DFT results

1. BaCo2O4 (Ama2): DFT-r2SCAN largest atomic magnetic moment 2.53 Bohr magnetons, saturation magnetization 0.00 T, energy of the lowest non-ferromagnetic order relative to the ferromagnetic state -295 meV per magnetic atom